Simulation summary

Compound & Symmetry & Case & Method & Remark & Result & lab value \\
\hline
MnFeNiO4 & Imma & +0.8% uniaxial strain along [100] & PBEsol & - & maximum distance from Fe to its first-shell neighbors 1.896 Å; mean ε$_{trans}$ -0.274 % & - \\
altaite (lead(II) telluride) & - & -0.5% biaxial strain in the (001) plane & TASK & - & calculated smallest direct gap 1.544 eV & unstrained PbTe (rocksalt, Fm-3m): smallest direct gap = 0.32 eV (300 K) \\
TiMoAl$_{6}$ & C2/m & - & EAM (force field) & doubtful: it relaxed to a cell whose proportions differ from the given one's by over 8% & bulk modulus B$_{0}$ 51 GPa & - \\
In3BP4 & P-43m & - & GFN1-xTB (tight binding) & without LO-TO splitting & highest phonon wavenumber at q = 0 (without LO–TO splitting) 468 1/cm & - \\
tin(IV) sulfide & P6$_{3}$/mmc & - & PBE+D3(BJ) & doubtful & electronic density of states near the Fermi level (within about 0.2 eV) 0.138 states/eV per atom & - \\
ordered Ge$_{0.25}$Si$_{0.75}$O$_{2}$ & C2/m & - & PET-MAD-S 1.6 (machine-learned potential) & - & atomic volume 8.2 Å³ per atom & - \\
VHfS2Se2 & - & sheet, +1.5% biaxial strain in its plane & PBEsol & - & calculated E$_{g}$ 0.00 eV & - \\
δ′-niobium mononitride & P6$_{3}$/mmc & - & WC & doubtful: it includes the strain energy of another functional's geometry & total-energy difference E − E_I41md 121.3 meV/atom & - \\